Calculated properties

| Formula | Symmetry | System | Method | Remark | Formation energy [eV] |
|---|---|---|---|---|---|
| Ti3NbC2N2 | Cmmm | neutral Ti vacancy (next to 2 C and 4 N), 32-atom cell, from the pure elements | HSE06 hybrid DFT | doubtful: it includes the strain energy of another functional's geometry | 4.05 |
| BaAuIn<sub>3</sub> | I4mm, no. 107 | neutral Au<sub>i</sub> defect, 25-atom simulation cell, with respect to the elemental phases | DFT (PBEsol) | - | 0.64 |